{"formula": "monoclinic HfO2", "sg": "P21/c", "case": "Nb_Hf, charge 0, spin 1/2, about C1 symmetry, nucleus: Hf with 7 O at 2.05 to 2.24 Å, 3.4 Å from the atom with the most spin", "xc": "HSE", "remark": "hardly checked against measurements for such a metal; the isotropic part lacks core polarization", "principal ¹⁷⁷Hf hyperfine value (smallest in size) [MHz]": 5.44, "principal ¹⁷⁷Hf hyperfine value (middle in size) [MHz]": 6.16, "principal ¹⁷⁷Hf hyperfine value (largest in size) [MHz]": 7.32}
{"formula": "α-Al2O3", "sg": "R-3c", "case": "Ga on Al's site next to Hf on Al's site, charge 0, spin 1/2, about C3 symmetry, nucleus: Hf with 6 O at 2.04 to 2.09 Å, part of the defect, 2.67 Å from the atom with the most spin", "xc": "HSE", "remark": "hardly checked against measurements for such a metal; this charge is never the stable one; the orbital term is left out, and may be large; the isotropic part lacks core polarization", "principal ¹⁷⁷Hf hyperfine value (smallest in size) [MHz]": 31.1, "principal ¹⁷⁷Hf hyperfine value (middle in size) [MHz]": 31.1, "principal ¹⁷⁷Hf hyperfine value (largest in size) [MHz]": 48.7}